Compound; Space group; Case; Method; Calculated band gap [eV]
Mg6Pd8SbAs; P2/m; ε_biax = +1% in the (001) plane, all other strains zero; PBEsol; 0.00